DFT results

compound; system; method; remark; hydrogen binding energy relative to the interstitial 5.7 Å inside amorphous Si₃N₄, with the Fermi level at the Al₀.₂₅Ga₀.₇₅N conduction band minimum (positive if bound) [eV]
nitrogen vacancy with an added hydrogen atom near the interface of Si₃N₄ deposited on the polar faces of Al₀.₂₅Ga₀.₇₅N; interface 2 between Al₀.₂₅Ga₀.₇₅N (N face, (0001̄)) and amorphous Si₃N₄, 1.4 Å into the Si₃N₄; DFT-HSE06; "one site in one model; the defect moves or rebonds away from this site; not checked against measurements"; -0.67